Simulation summary

Calculations on LaNiSn2 (Cmcm) with r2SCAN yield an unscreened intraband plasma energy of 4.00 eV, a lowest of the three principal unscreened plasma energies of 3.39 eV, an energy of the lowest-lying plasmon of 13.69 eV, an α_s (opaque sample) of 48 %, a visible light transmission (VLT) through a 10 nm film of 29 % and a spectral extent of optical hyperbolicity of 0.00 eV.
With r2SCAN, we obtain for TaNb6Sb (Pm-3) an E_f of -0.20 eV per atom.